DFT results

Crystal  Symmetry  System  Functional  Result
SrAg₂SiSe₄  I222  (011) facet, terminated by half a layer of Sr over Se  r²SCAN+rVV10  outer atoms move out from slab middle (Sr) -0.66 Å
Sr₂Pt₄Al₃Sn  P4̄m2  (112) facet, terminated by Al over Pt  r²SCAN  tensile surface stress averaged over directions 1.3 N/m